With r2SCAN, we obtain for the point defect H_i in rutile titanium dioxide (charge +1, atom: Ti with 6 O at 1.86 to 2.11 Å and 1 H at 2.37 Å, 2.4 Å from the defect) a net Bader charge on Ti in the ground state of 2.32 e and a shift in the QTAIM atomic charge of Ti from its value in the defect-free crystal of -0.02 e. With r2SCAN on r2SCAN+rVV10 geometries, we obtain for a surface Ti atom (bonded to 8 Si, and to Cl of the adsorbate; level with the adsorbate-free surface's top heavy atom) beside intact adsorbed SiMe3Cl on clean C54-TiSi2(001) slab (surface coverage 0.64 nm⁻²) (remark: the thin slab distorts; the surface is metastable, as it has a lower form; at best metastable, as a reacted form is lower) a Ti Bader charge (ground state) of 1.27 e and a Bader charge of Ti with the core hole (hole charge included) of 0.87 e. Calculations on a surface Ti atom (bonded to 5 N, and to N of the adsorbate; 0.1 Å below the adsorbate-free surface's top heavy atom; one of 2 alike) beside reacted NF3 (split into N (on N and Ti) and 3 × F (on Ti)) on bare TiN(100) (coverage 0.86 per nm²) with r2SCAN on r2SCAN+rVV10 geometries (remark: other products may be lower) yield a Ti Bader charge (ground state) of 1.87 e, a Bader charge of Ti with the core hole (hole charge included) of 1.50 e and an initial-state ΔBE(Ti 2p3/2) range across like atoms (max − min) of 0.07 eV. With r2SCAN, we obtain for a Ti atom (bonded to 3 N at 2.06 to 2.13 Å, 1 C at 2.08 Å and 2 O at 2.14 to 2.23 Å; bonded to the added C; in the electrode's outer plane that the polarization points towards) at C on O's site (1.4 Å outside the electrode's outer plane that the polarization points towards) in a stack of o-phase Hf0.5Zr0.5O2 MIM stack (TiN(111) electrodes, O excess of 5.6 atoms nm⁻²) (remark: one small model of the interface; the oxide has a head-to-head domain wall) a Ti Bader charge (ground state) of 1.77 e.